Task: estimate the LDA result for Mn3Al2B2 (Cmmm) (spins alternating (100) planes).
Answer: net spin moment 0.00 Bohr magnetons per atom

Q: What does DD-RSH-CAM give for C10H14O4Pt (P-1)?
A: The theoretical smallest direct gap is 5.663 eV.

Task: estimate the GFN1-xTB (tight binding) result for rhombohedral AgBr3 (R-3m).
Answer: average volume per atom 31.5 Å3/atom

Task: estimate the r²SCAN result for monoclinic LiHf3O6 (Cm).
Answer: N(E) within ~0.2 eV of EF 0.301 states/eV per atom

Q: What does r²SCAN give for monoclinic Bi2Sb2STe5 (P2/m)?
A: The electron effective mass m* is 0.11 m0.

Task: estimate the PBEsol result for orthorhombic Nb3Ru6AlAg2 (Immm).
Answer: formation energy -0.10 eV/atom

Q: What does HSE06 give for rhombohedral InGaMgS4 (R3m)?
A: The theoretical band gap Eg is 1.75 eV.

Q: What does PBEsol give for cubic Mo3Pd (Pm-3n) (lattice parameters set to Nb3Pd values)?
A: The N(E) within ~0.2 eV of EF is 1.174 states/eV per atom, the Hill shear modulus is 52.92 GPa, the E_VRH is 142.4 GPa, the elastic tensor component C11 is 297.4 GPa, the elastic tensor component C12 is 82.05 GPa and the elastic tensor component C44 is 31.47 GPa.

Q: What does PBEsol give for rhombohedral Sc4PtCo2Ga (R-3m)?
A: The average volume per atom is 16.3 Å3/atom.

Q: What does PBEsol give for monoclinic WNb2Ge2Si4 (C2/m)?
A: The formation energy is -0.43 eV/atom.

Q: What does PBEsol give for monoclinic Y3AsS3 (Cm) (lattice parameters set to In3AsS3 values)?
A: The median optical transition energy is 4.260 eV.

Task: estimate the PBEsol result for cubic TiNbCo4 (F-43m).
Answer: formation energy -0.27 eV/atom

Task: estimate the BLYP result for monoclinic SnSi4O9 (C2).
Answer: theoretical smallest direct gap 3.558 eV

Task: estimate the MACE-MPA-0 (machine-learned potential) result for orthorhombic SnIr3O8 (Immm).
Answer: lowest q = 0 optical phonon frequency ν_opt (minus sign if imaginary) 106.3 cm^-1

Task: estimate the TPSS result for tetragonal ordered Rb1.5Na0.5S (P-4m2).
Answer: theoretical band gap Eg 2.20 eV

Q: What does r²SCAN+D3(BJ) give for monoclinic C7H3F2N (P21/m) (under an applied pressure of 1 GPa) (remark: without LO-TO splitting)?
A: The highest optical phonon frequency at Γ is 3255 cm^-1.

When unstrained CdSiP2 (chalcopyrite, I-42d) is measured, the smallest direct gap is 2.65 eV (293 K, thermoreflectance) and the hole mass is 0.7 m_e.
Task: estimate the HSE06 result for chalcopyrite CdSiP2 (-1.6% strain applied along the [110] axis).
Answer: theoretical smallest direct gap 2.080 eV, hole conductivity effective mass (directional harmonic mean) 0.311 m0, strain energy per atom 1.914 meV per atom and uniaxial stress (tension positive) -1.814 GPa

Q: What does PET-MAD-S 1.6 (machine-learned potential) give for trigonal B2PSb (P3m1)?
A: The elastic tensor component C44 is 87.37 GPa, the Poisson's ratio (Voigt–Reuss–Hill average) is 0.191, the empirically predicted hardness HV is 15.99 GPa, the vL (polycrystal) is 7.525 km/s, the transverse acoustic velocity vT in polycrystalline form is 4.652 km/s and the Debye temperature from elastic wave velocities is 622.2 K.

Task: estimate the PBEsol result for rhombohedral IrF3 (R-3c).
Answer: hole conductivity effective mass (directional harmonic mean) 2.106 m0

Task: estimate the PBEsol result for AgIn (R-3m).
Answer: average volume per atom 20.0 Å3/atom

Task: estimate the MEAM (force field) result for cubic Pt7Cu (Fm-3m) (+2% strain along the [111] axis, no transverse cell relaxation).
Answer: strain energy per atom 6.259 meV per atom and uniaxial stress (tension positive) 6.560 GPa

Q: What does HSE06 give for tetragonal Lu2IrCo (P4/mmm) (under an applied pressure of 10 GPa)?
A: The theoretical band gap Eg is 0.00 eV.

Q: What does PET-OMat-S (machine-learned potential) give for tetragonal ZrRh6Ga (P4/mmm)?
A: The lowest q = 0 optical phonon frequency ν_opt (minus sign if imaginary) is 102.3 cm^-1.

Q: What does PBEsol give for Pb3Zn3S4Te2 (P3m1) (remark: without LO-TO splitting)?
A: The highest optical phonon frequency at Γ is 299 cm^-1.